{"formula": "the gas-phase dissociative electron attachment e⁻ + CClI → CCl + I⁻", "xc": "B2GP-PLYP-D3(BJ)//ωB97X-D3(BJ)", "remark": "not checked against measurements", "thermodynamic threshold energy at 0 K [eV]": -1.03}